Simulation summary

Ru(CH2CHCHCH2)(PhEt) adsorbed on Ru(0001) precovered with 7.5 CO per nm², 1.59 nm² cell, PhEt: ethylbenzene; r2SCAN+rVV10//rev-vdW-DF2 (remark: the same calculation in rev-vdW-DF2 missed its lab check on clean surfaces; an adsorbate's ring lies on the surface, and has nearly left its metal; an adsorbed state may be short-lived; a bond is so stretched that an adsorbate may be little more than its pieces); ΔΔE_ads vs. clean surface (positive = weaker binding): 1.34 eV
O$_3$ on Ir(211) with 9.1 preadsorbed O atoms per nm², surface cell area 1.09 nm²; r2SCAN+rVV10//rev-vdW-DF2 (remark: the same calculation in rev-vdW-DF2 missed its lab check on clean surfaces; the layer rearranges into a higher form than its reference, and a lower one may exist; an adsorbed state may be short-lived; it may split as it lands; a stray imaginary mode, so a lower structure may lie near; the layer has a lower arrangement that the search missed; the search may have missed a lower arrangement of the layer); ΔΔE_ads vs. clean surface (positive = weaker binding): 2.31 eV
H2O adsorbed on Mo(110) precovered with 1.7 PhEt per nm², 1.75 nm² cell, PhEt: ethylbenzene; rev-vdW-DF2 (remark: this method missed its lab check on clean surfaces; the search may have missed a lower arrangement of the layer; the clean surface's cell may differ in width); ΔΔE_ads vs. clean surface (positive = weaker binding): 0.12 eV
CHOH adsorbed on Rh(211) precovered with 5.6 Cl per nm², 1.07 nm² cell; r2SCAN+rVV10//rev-vdW-DF2 (remark: the same calculation in rev-vdW-DF2 missed its lab check on clean surfaces; an adsorbed state may be short-lived; the slab's lower magnetic state isn't used); ΔΔE_ads vs. clean surface (positive = weaker binding): 0.36 eV